First-principles data

| Crystal | System | Functional | Mean length of its Hf-O bonds to the surface before the kick [Å] | Mean length of its Br-Hf bonds to the surface before the kick [Å] | Group-internal mean Hf–Br bond length, pre-kick [Å] | Total Bader charge of the group before recoil [e] | net Bader charge of the kicked hafnium atom prior to recoil [e] | pre-recoil average Bader net charge of the hafnium atoms bonded to it [e] |
|---|---|---|---|---|---|---|---|---|
| (-111) facet of monoclinic HfO2, bare before replacement of O by 2 Br at 3.1 nm⁻² | recoil ejection of HfBr2 from the surface, HfBr2 with its shared ligands kicked outward normal to the surface, its Hf bonded to 4 surface O atoms and its Br atoms making 3 bonds to surface Hf, Hf 2.50 Å under the uppermost atom, 1.31 nm², 0 K | r2SCAN | 2.02 | 2.82 | 2.79 | 1.25 | 2.50 | 2.55 |